NaCuMn2Se3 in Cmcm
functional: r2SCAN
formation energy per atom: -0.85 eV/atom

tetragonal AuAl in I4_1/amd
functional: r2SCAN
formation energy per atom: -0.38 eV/atom
lab value: AuAl (phase not stated): formation enthalpy = -18.5 kcal/mol, or -0.401 eV/atom (298 K)

rhombohedral SnGeO3 in R-3
functional: r²SCAN+rVV10
formation energy per atom: -1.72 eV/atom

cubic TiMo2In in Fm-3m
functional: r2SCAN
formation energy per atom: 0.30 eV/atom

orthorhombic Ti2GeO5 in Imma
functional: r²SCAN+U
formation energy per atom: -2.80 eV/atom

orthorhombic MgCoPdO3 in Imm2
functional: r²SCAN+U
formation energy per atom: -1.47 eV/atom

Os12Ir5B17 in P-6m2
functional: r2SCAN
formation energy per atom: -0.23 eV/atom

CaAgCuCl4 in Imma
functional: r2SCAN
formation energy per atom: -1.49 eV/atom